excess Cu atom in non-crystalline W64B20N16, initial guess: largest voids, structure relaxed, mean across sites; RPBE on r²SCAN geometries (remark: not checked against measurements; a learned potential made the glass); E_sol (ref. bulk Cu) 1.00 eV
the reaction Si(CH3)2(OH)* → Si(CH3)(OH)* + CH3* on Mo(110); RPBE//rev-vdW-DF2; intrinsic activation energy of the surface step, from the adsorbed reactant 0.70 eV
gaseous ReBr5; PBE0-D3(BJ); relative energy of the broken-symmetry singlet (triplet = 0) 28.4 kJ mol⁻¹
HfAl2O5 in the amorphous state, reaction Al-O + H2O → Al-OH + H-O of one molecule with one Al-O bond, at one 1.77 Å bond picked as typical, with the attacked Al bonded to 4 O, and the leaving O to 2 Al and 1 Hf at angles of 113° and 142° to the bond, with the molecule beside it, before it reacts; r²SCAN+rVV10 (remark: a learned potential made the glass; other bonds change too); atoms-in-molecules (AIM) charge on the Al undergoing attack 2.48 e; net Bader charge on the departing O -1.57 e; AIM charge on the oxygen atom from the reactant molecule -1.35 e; partial charge (Bader) on the transferred H 0.63 e
ferroelectric Pca2_1 HfO2(001) film sandwiched between O-terminated RuO2(100) electrodes under short-circuit conditions, 8 cation planes thick, rutile RuO2 strained to fit the film, abrupt single-domain model, polarization counted from cubic fluorite; r²SCAN+rVV10 (remark: not checked against measurements; an electrode reconstructed; sensitive to spin); dielectric displacement at the film centre 34.3 μC cm⁻²
α-quartz SiO2, boron replacing silicon neighboring carbon replacing silicon, charge 0, spin 1/2, about C1 symmetry, nucleus: Si with 4 O at 1.61 to 1.62 Å, 4.08 Å from the atom with the most spin; DD-PBE0 on HSE06 geometries (remark: the isotropic part lacks core polarization); A_iso(²⁹Si) -3.27 MHz; anisotropic ²⁹Si hyperfine constant b (A∥ = a + 2b) -0.61 MHz
surface dissociation step SiH3* + * → SiH2* + H* on Co/Si-terminated CoSi(100); harmonic transition-state theory on rev-vdW-DF2 (remark: this method missed its lab check on barriers); log10 of the forward rate constant in s⁻¹ at 200 °C 11.6; log10 of the forward rate constant in s⁻¹ at 300 °C 11.9; log10 of the forward rate constant in s⁻¹ at 400 °C 12.1; log10 kb (s⁻¹ per site, unit coverages) at 300 °C 12.0
V + Ru system (two neutral atoms in free space), lowest-energy state found, zero impact parameter, as a function of c.m. collision energy; scalar-relativistic Hartree-Fock (remark: not checked against measurements); minimum approach distance at an energy of 10 eV 1.485 Å; minimum approach distance at an energy of 30 eV 1.247 Å; minimum approach distance at an energy of 100 eV 1.005 Å; minimum approach distance at an energy of 300 eV 0.799 Å; minimum approach distance at an energy of 1000 eV 0.593 Å; minimum approach distance at an energy of 3000 eV 0.4092 Å
amorphous InGaZnO4 with 6.9 OH/nm², reaction O-W(NtBu)2(NMe2)* + H2O → O-W(NtBu)2(OH)* + HNMe2 (co-reactant's ligand exchange; following O-H* + W(NtBu)2(NMe2)2 → O-W(NtBu)2(NMe2)* + HNMe2; the grafted W is bonded to one O and one OH of the surface), lateral cell area of 1.16 nm²; r²SCAN+rVV10 (remark: one patch of a glass that a learned potential made); Bader atomic charge Q(W) of the reacting atom in the transition-state structure 2.73 e; Bader atomic charge Q(N) of the reacting atom in the transition-state structure -1.22 e; Bader atomic charge Q(O) of the reacting atom in the transition-state structure -1.20 e; Bader atomic charge Q(H) of the reacting atom in the transition-state structure 0.58 e
beta-Ga2O3, antimony replacing gallium, neutral defects on octahedrally coordinated Ga sites at 1×10²⁰ cm⁻³; PBEsol (partly with r²SCAN force constants) + T-matrix and Boltzmann transport (remark: the same calculation in r2SCAN missed its lab check); mean phonon-defect scattering rate at 1.5 THz (force-constant perturbation only) 16 ns⁻¹; mean phonon-defect scattering rate at 2 THz (force-constant perturbation only) 95 ns⁻¹; mean phonon-defect scattering rate at 3 THz (force-constant perturbation only) 69 ns⁻¹; mean phonon-defect scattering rate at 4 THz (force-constant perturbation only) 73 ns⁻¹; mean phonon-defect scattering rate at 6 THz (force-constant perturbation only) 68 ns⁻¹
amorphous In-Zn-O with In:Zn = 1:3, O atom (bonded to 1 In and 3 Zn; 2.80 Å from the defect) at interstitial H (charge +1; as a hydroxyl; nearest metals Zn at 2.3 Å, Zn at 2.4 Å, Zn at 2.5 Å, Zn at 2.6 Å and Zn at 2.7 Å); LAK on r²SCAN geometries (remark: such values missed their lab check; a learned potential made the glass; the sign means little, as η is near 1); oxygen-17 quadrupolar coupling C_Q -0.95 MHz
the gas-phase ligand exchange SiCl4 + SiH2I2 → SiCl3I + SiH2ClI; transition-state theory with Eckart tunneling on r²SCAN-D4//ωB97X-D3(BJ) (remark: not checked against measurements); log₁₀[k∞(100 °C)/(cm³ molec⁻¹ s⁻¹)] -40.0; log₁₀[k∞(200 °C)/(cm³ molec⁻¹ s⁻¹)] -34.7; log₁₀[k∞(300 °C)/(cm³ molec⁻¹ s⁻¹)] -31.2; log₁₀[k∞(400 °C)/(cm³ molec⁻¹ s⁻¹)] -28.8
gas-phase reaction La(OtBu)3 → La(OH)(OtBu)2 + Me2C=CH2; PBE0-D3(BJ) (remark: not checked against measurements); single-step enthalpy barrier at 298 K 266.1 kJ mol⁻¹; entropy of activation at 298 K and 1 bar (one step) 4 J/(mol K)
reaction VO(OH)3(g) + e⁻ → VO(OH)2⁺(g) + OH(g) + 2e⁻; PBE0-D3(BJ)//ωB97X-D3(BJ) (remark: not checked against measurements); reaction threshold energy from thermochemistry at 0 K 12.77 eV
polar orthorhombic (Pca21) Hf0.5Zr0.5O2 with Zn on 9.38% of the cation sites and compensating vacancies on 4.69% of the O sites, fully relaxed, single Zr15Hf14Zn3O61 SQS; r²SCAN+rVV10; effective coordination number of Zn 4.9; mean bond length around Zn 2.076 Å; effective coordination number of Hf 6.4; mean bond length around Hf 2.115 Å; effective coordination number of Zr 6.6; mean bond length around Zr 2.139 Å
surface-bound CH3CO on silicon-terminated CoSi2(111); rev-vdW-DF2 (remark: this method missed its lab check); ΔEf (vs. CH4(g), H2O(g), H2(g)) 1.63 eV